DFT results

crystal & symmetry & case & theory & result \\
\hline
LuYC₂Br₂ & Cm & - & r2SCAN+rVV10 & ρ 5.98 g/cm³; signed distance to the hull of all other phases (positive above) 34 meV/atom; cohesion energy 5.82 eV atom⁻¹; density of states at the Fermi energy 0.23 per eV per atom \\
KNa₂Bi₃F₁₂ & P3 & - & at 0 K, r2SCAN & maximum clamped Pockels coefficient r^S 26.48 pm/V; clamped Pockels figure of merit n³r maximised over direction 133.3 pm/V; maximum clamped EO figure of merit n³r/εr (εr in the field direction) 2.28 pm/V \\
HgGaAsS & R3m & - & r2SCAN & V/N 24.1 Å3/atom \\
Hf₂CP & P6₃/mmc & - & PBEsol & ΔHf -1.17 eV atom⁻¹ \\
Zr6OsBi2 & P-62m & element: Os & PBEsol, harmonic & 1D u_rms (Os, 298 K, PBEsol) 0.121 Å \\
LuMgRhPt & F-43m & - & PBEsol & ρ 12.20 g/cm³; density of states at the Fermi energy 0.50 per eV per atom \\
magnesium boron nitride & P4/mmm & - & r2SCAN & ion-clamped dielectric constant 4.67 \\
Mg₆Pd & I4/mmm & wavelength: 532, thickness: 10 & PBE & lowest of the three principal plasma energies 7.01 eV; R at 532 nm 89 %; Q_LSP (−ε′/ε″) at 532 nm 3.77; CIELAB lightness 96; CIELAB red–green component 0.00; b* (yellowness/blueness) 2 \\